| compound | case | theory | remark | O 1s binding energy shift without final-state effects, relative to the O average in the defect-free film [eV] | initial-state O 1s core-level shift (CLS) from the same atom's binding energy in the pristine structure [eV] |
|---|---|---|---|---|---|
| amorphous InGaZnO4 of low density (5.53 g/cm³) | O atom (bonded to 2 In and 2 Ga; 2.75 Å from the defect) at an O vacancy holding one H (charge -1; as H on metal; the missing O was bonded to 1 In and 2 Ga; nearest metals Ga at 1.6 Å, In at 2.1 Å, Ga at 2.5 Å, Zn at 3.4 Å and In at 3.5 Å) | r²SCAN | not checked against measurements; a learned potential made the glass; metals trap two of the electrons, and in HSE06 such forms are almost never as stable as charge +1; includes a lasting rearrangement of the glass; without the cell's charged background, about 0.2 eV higher per unit of positive charge; with the core hole its sign may differ | 0.24 | -0.08 |